Computed values

In3Sr4Zn (110) surface in No. 123, 13.9 Å slab by r2SCAN+D4 => work function Φ 2.97 eV
GaIrZn (10-10) surface in No. 189, 8.2 Å slab by r²SCAN => work function Φ 4.64 eV
AuCuSi2Y (100) surface in No. 119, 8.1 Å slab by HSEsol => work function Φ 4.12 eV
HfSe8TiV2 in No. 12, free-standing 2D crystal, 1 monolayer by r2SCAN+D3(BJ) => work function Φ 5.70 eV
B12Zr (001) surface in No. 225, 7.4 Å slab by r2SCAN+SOC => work function Φ 5.52 eV
Ti2Ni3 in Cmcm, (001) surface, 8.5 Å film by HSE06 => work function Φ 4.23 eV
MgPd4Pt (010) surface in No. 65, 11.6 Å slab by SOGGA => work function Φ 5.01 eV
FeNi6Pt2 (001) surface in No. 12, 21.6 Å slab by r²SCAN => work function Φ 4.87 eV